* LiCa2IBr2ClF [P1, no. 1]: r²SCAN+rVV10 modulus of rigidity 7 GPa, elastic modulus (E) 17 GPa
* RuSb2 [Pa-3]: r2SCAN modulus of rigidity 14.4 GPa, elastic modulus (E) 41.5 GPa
* Mn5Ru6Sb5 [I-4, no. 82]: r2SCAN modulus of rigidity 61 GPa, elastic modulus (E) 159 GPa
* RhTiCl7 [Pnnn, no. 48]: r²SCAN+U modulus of rigidity 7 GPa, elastic modulus (E) 19 GPa
* Fe2O3 [Pbca]: r2SCAN modulus of rigidity 85 GPa, elastic modulus (E) 223 GPa; vs experimental value: Fe2O3 (hematite, R-3c): shear modulus 94 GPa, Young's modulus 200 GPa (approximate)
* Ca2Cu2Si [I4/mmm]: r2SCAN modulus of rigidity 21 GPa, elastic modulus (E) 57 GPa
* Ag3TaSe4 [P-43m, no. 215]: r²SCAN+rVV10 modulus of rigidity 9 GPa, elastic modulus (E) 25 GPa
* ScF3 [Pnma]: r2SCAN modulus of rigidity 56 GPa, elastic modulus (E) 140 GPa
* InAlCl4 [P2_1/c, no. 14]: r2SCAN modulus of rigidity 4 GPa, elastic modulus (E) 10 GPa
* LaYPd6 [P4/mmm, no. 123]: r2SCAN modulus of rigidity 53 GPa, elastic modulus (E) 140 GPa
* Rh4Zn2SnGe [P4/mmm, no. 123]: r²SCAN+rVV10 modulus of rigidity 74 GPa, elastic modulus (E) 199 GPa
* ZnAl2SiN4 [Pmn2_1, no. 31]: r²SCAN+rVV10 modulus of rigidity 129 GPa, elastic modulus (E) 323 GPa